Q: What does r2SCAN meta-GGA give for AgAuCaSiGe in C222₁?
A: The mean distance from Si to its 5 nearest neighbours is 2.509 Å.